PBEsol run on tetragonal Pt4Co4Ge [I4/mmm] finished: K_0 = 230 GPa
PBEsol run on rhombohedral Al5Ga2P6As [R3m] finished: V/N = 20.7 Å³ per atom
HSE06+D3 run on ZrMo2O8 [P-3m1], +2% uniaxial strain along [1-100], other dimensions held finished: calculated lowest direct band-gap energy E_dir = 4.757 eV, strain energy = 2.009 meV per atom, uniaxial stress σ (positive in tension) = 2.335 GPa
LDA (VWN) run on CuPt-ordered In2AsSb [R3m], at 6 GPa finished: density of states N(E) averaged over approximately E_F ± 0.2 eV = 0.033 states/eV per atom
HSE12s run on Cd2SbPO6 [Cmcm] finished: calculated band gap E_g = 4.06 eV
PBEsol run on hexagonal Ni2Ge [P63/mmc] finished: density of states N(E) averaged over approximately E_F ± 0.2 eV = 0.604 states/eV per atom
HSE06 run on monoclinic Ta5Mo2 [C2/m] finished: θ_D from the mean sound velocity = 312.9 K
LAK run on cubic In6AlGaPtO8 [F-43m] finished: calculated band gap E_g = 1.23 eV